DFT results

compound	space group	case	functional	γ_surf [J m⁻²]
orthorhombic CaBi2Ta2O9	-	(1 0 0) surface plane, another cut	r2SCAN	1.3
SrCaN2	C2/m	(3 1 -1) surface plane	r2SCAN	0.6
Ba11Sr4MgO16	I4/mmm	(112) surface	r2SCAN	0.7
Mn6Co5Ga	P3m1	(0001) surface	r2SCAN	2.3
Mg3RhSn	Cmcm	(1 3 2) surface plane	PBEsol	1.0
VFeAs2	P21/m	(011) surface	r2SCAN	1.1
SrZrO3	Cmcm	(1 0 0) surface plane	r2SCAN	1.2
SrCa7Zn8O16	Cm	(1 0 -1) surface plane	r2SCAN	1.0